Simulation summary

| compound | system | theory | remark | 0/-2 transition energy above the valence-band top of single-layer WS<sub>2</sub> [eV] | (0/-2) CTL below the CBM of monolayer WS<sub>2</sub> [eV] | thermodynamic transition level ε(0/-2) relative to the valence band maximum of amorphous HfO<sub>2</sub> [eV] | (0/-2) charge transition level below the CBM of amorphous HfO<sub>2</sub> [eV] |
|---|---|---|---|---|---|---|---|
| oxygen interstitial (O_i) in the vicinity of the monolayer WS<sub>2</sub>/a-HfO<sub>2</sub> interface | 0.3 Å into the monolayer WS2 from interface 1, bonded to 3 Hf at charge +1, bonded to 3 Hf at charge -2 | HSE06+D3(BJ) | one site in one model; includes a wider rearrangement of the stack; the defect moves or rebonds away from this site; not converged with the cell's size; its depth differs with its charge; this method missed its lab check | 1.34 | 0.72 | 2.61 | 2.94 |